DFT results

rhombohedral BaTiO3 (R3m), Be on Ti's site; r2SCAN (remark: this charge state isn't settled); μ_Be in the PAW sphere at defect charge state q = +1: -0.01 μ_B